Calculated properties

Crystal, Theory, ΔE vs. initial structure [eV]
"Si: the Si(001) surface with 1 B and 1 C added, structure d35f0c", DFT (r2SCAN), -0.50